Simulation summary

Within PBEsol, a (11-20) slab of AuGaSeTe in No. 160 (4.3 Å film) is found to have a VBM depth below vacuum of 5.46 eV.

A (11-20) slab of Zn2STe in No. 160 (4.0 Å film) was studied in HSE06@PBE, where its VBM depth below vacuum equals 6.36 eV.